Calculated properties

[hybrid DFT (HSE06)] Cd2 Mg1 O4 Sn1 (P4mm): calculated minimum direct band gap = 1.913 eV
[PET-MAD-S 1.6 (machine-learned potential)] HfWSi4 (F222): ΔHf = -0.30 eV atom⁻¹
[LDA (VWN)] Al1 As3 Ga2 (P3m1): me* = 0.04 m_0
[WC] orthorhombic MgSiN2 (Pna21), +1.2% shear strain between [001] and [010]: me* = 0.35 m_0